Calculated properties

Task: estimate the PBEsol ΔSCF on HSE06 geometries result for a Si atom (bonded to 3 O at 1.61 to 1.64 Å and 1 Si at 2.39 Å; 1.5 Å into the amorphous SiO2 from the interface) in a stack of crystalline Si(110) with a nitrided SiO₂ overlayer (remark: atoms' shifts narrowly missed their lab check; one small model of the interface; the frozen core made Si's shifts 12% too large in test molecules; includes this model's interface dipole).
Answer: Si 2p core-electron binding energy shift (ΔCEBE), with the average inside the silicon set to zero 2.33 eV, initial-state Si 2p CLS (vs. Si interior average) 1.12 eV and ΔBE(Si 2p) from final-state screening (vs. silicon interior average) 1.21 eV

Task: estimate the r²SCAN ΔSCF result for a substitutional aluminum dopant next to a substitutional gallium dopant in Si (charge 0, atom: Si with 3 Si at 2.34 to 2.37 Å and 1 Al at 2.40 Å, 2.4 Å from the defect) (remark: such values missed their lab check; one k-point can split like atoms by about 0.3 eV; the frozen core may make Si's shifts 10 to 20% too large).
Answer: Si 2p core-level binding energy shift from the defect-free crystal -0.47 eV, initial-state component of the silicon 2p XPS chemical shift, referenced to the defect-free host -0.43 eV and final-state contribution to the Si 2p core-level shift relative to the perfect crystal -0.04 eV